Computed values

Calculations on HCOOH* → HCOO* + H* on Mo(321) precovered with 3.6 N(CH<sub>3</sub>)<sub>2</sub>/nm² (in-plane cell area 1.11 nm²) with r2SCAN+rVV10//rev-vdW-DF2 (remark: the same calculation in rev-vdW-DF2 missed its lab check on clean surfaces' barriers) yield an activation barrier from the adsorbed reactant of 0.49 eV, a reverse activation barrier from the separately adsorbed products of 2.09 eV and an energy of the transition state less that on the clean surface, both relative to the gas of 0.13 eV.
Calculations on the reaction HI* → H* + I* on Ru(0001) precovered with 1.3 PhEt per nm² (1.59 nm² cell, PhEt: ethylbenzene) with RPBE//rev-vdW-DF2 yield an activation barrier from the adsorbed reactant of 0.22 eV and a reverse activation barrier from the separately adsorbed products of 2.40 eV.
Calculations on Hf(NH<sub>2</sub>)I<sub>4</sub>* → Hf(NH<sub>2</sub>)I<sub>3</sub>* + I* on Hf/N-terminated HfN(100) with RPBE//rev-vdW-DF2 yield an activation barrier from the adsorbed reactant of 0.28 eV.
Calculations on HCOOH* → COOH* + H* on Rh(111) precovered with 3.0 PF<sub>3</sub>/nm² (in-plane cell area 1.01 nm²) with optB88-vdW//rev-vdW-DF2 (remark: the same calculation in rev-vdW-DF2 missed its lab check on clean surfaces' barriers) yield an activation barrier from the adsorbed reactant of 0.46 eV and a reverse activation barrier from the separately adsorbed products of 0.94 eV.
With rev-vdW-DF2, we obtain for AlClI* → AlCl* + I* on η2-CuAl(001) (Al/Cu-terminated, axis convention b < c < a) (remark: this method missed its lab check) an activation barrier from the adsorbed reactant of 0.25 eV.
Calculations on the Ru(PF<sub>3</sub>)* → Ru* + PF<sub>3</sub>* step on aluminum/ruthenium-terminated RuAl(110) with RPBE//rev-vdW-DF2 yield an activation barrier from the adsorbed reactant of 0.35 eV.
Calculations on the reaction Ir(CH2CHCHCH2)(Cp)* → Ir(CH2CHCCH2)(Cp)* + H* on Ir(211) precovered with 1.6 (Cp) per nm² (1.82 nm² cell) with RPBE//rev-vdW-DF2 yield an activation barrier from the adsorbed reactant of 0.67 eV and an energy of the transition state relative to the gas-phase reactant of -0.81 eV.
Calculations on the elementary step AlH(CH<sub>3</sub>)I* → AlH(CH<sub>3</sub>)* + I* on the Al/Cu-terminated θ-CuAl<sub>2</sub>(101) surface with r2SCAN+rVV10//rev-vdW-DF2 (remark: the same calculation in rev-vdW-DF2 missed its lab check; the saddle has no imaginary mode on a rigid slab) yield an activation barrier from the adsorbed reactant of 0.00 eV and an energy of the transition state relative to the gas-phase reactant of -1.95 eV.
Calculations on the reaction acac* → CH3C(CH)O* + CH3CO* on Co/Si-terminated CoSi2(110) (acac: acetylacetonate) with RPBE//rev-vdW-DF2 yield an activation barrier from the adsorbed reactant of 0.52 eV.
Calculations on Al(dmap)I2* → AlI<sub>2</sub>* + dmap* on the Al-terminated Ni<sub>2</sub>Al<sub>3</sub>(10-11) surface (dmap: 1-dimethylamino-2-propoxide) with optB88-vdW//rev-vdW-DF2 (remark: the same calculation in rev-vdW-DF2 missed its lab check; the barrier may be far too high, as the path may not begin at the reactant's lowest pose; DFT didn't follow the whole path; further bonds break past the saddle) yield an activation barrier from the adsorbed reactant of 0.71 eV and an energy of the transition state relative to the gas-phase reactant of -1.47 eV.
Calculations on Nb(CH<sub>3</sub>)<sub>3</sub>Cl<sub>2</sub>(ads) → Nb(CH<sub>3</sub>)<sub>2</sub>Cl<sub>2</sub>(ads) + CH<sub>3</sub>(ads) on the Si-terminated (10-12) surface of NbSi<sub>2</sub> at a CH<sub>3</sub> precoverage of 6.5 nm⁻² (in-plane cell area 1.53 nm²) with r2SCAN+rVV10//rev-vdW-DF2 (remark: the same calculation in rev-vdW-DF2 missed its lab check on clean surfaces' barriers; the surface itself rearranges; the barrier may be far too high, as the path may not begin at the reactant's lowest pose; the saddle has no imaginary mode on a rigid slab; the layer rearranges into a higher form than its reference, and a lower one may exist; may include a further rebuilding of the surface) yield an activation barrier from the adsorbed reactant of 1.63 eV.
With RPBE//rev-vdW-DF2, we obtain for the surface reaction CH<sub>3</sub>NH_ads → CH<sub>3</sub>_ads + NH_ads over Pt(111) an activation barrier from the adsorbed reactant of 1.91 eV.